Calculated properties

ordered Ge$_{0.25}$Si$_{0.75}$O$_{2}$ in No. 71 ((001) in-plane biaxial strain of +2.25%, no out-of-plane cell relaxation) was studied in DFT-PBEsol, where its average nearest-neighbor distance equals 1.806 Å, its minimum first-shell coordination distance d$_{min}$ of Si equals 1.793 Å and its longest Si bond length in the first coordination shell equals 1.872 Å. Within DFT-PBEsol, V$_{3}$Al$_{2}$N in No. 213 (lattice parameters set to V$_{3}$Ga$_{2}$N values) is found to have an average nearest-neighbor distance of 2.166 Å and an average nearest-neighbor distance at the 12-coordinate Al site of 2.651 Å. Within DFT-PBEsol, AlCo in No. 221 (lattice parameters set to HfCo values) is found to have an average nearest-neighbor distance of 2.692 Å and an average nearest-neighbor distance at the 8-coordinate Al site of 2.692 Å. β-TaNO in P21/c (-3.6% uniaxial strain along [001], other dimensions held) was studied in DFT-PBE, where its average nearest-neighbor distance equals 2.027 Å, its minimum first-shell coordination distance d$_{min}$ of N equals 2.045 Å and its longest N bond length in the first coordination shell equals 2.124 Å.